DFT results

formula	symmetry	case	functional	work function [eV]	expt.
Zr3Hg2C2 (0001) surface	R-3m, rhombohedral	-	r2SCAN	4.0	-
TaNiB (170) surface	Cmcm, orthorhombic	spin polarisation off	r2SCAN	4.7	-
fcc platinum (111) surface	-	-	r2SCAN	5.8	work function 5.7 eV ((111) face, experimental)
Hf2TaSi2	P4/mbm	(211) surface	r2SCAN	4.1	-
YSnGe (041) surface	Cmcm, orthorhombic	-	r2SCAN	4.3	-
RhPdAl2 (100) surface	Pmma, orthorhombic	-	r2SCAN	4.9	-
ScMo3N6	P6322	(11-24) surface	r2SCAN	5.4	-
Y5Ta2O12 (11-1) surface	C2/m, monoclinic	-	r2SCAN+rVV10	2.9	-
ThOs2P2 (100) surface	Pnma, orthorhombic	-	r2SCAN	4.8	-
KNbTe2 (10-12) surface	P63/mmc, hexagonal	-	r2SCAN+rVV10	3.5	-
SrPdIn2 (010) surface	Cmcm, orthorhombic	-	r2SCAN	2.6	-
Ni4Pt5 (310) surface	C2/m, monoclinic	-	r2SCAN	5.2	-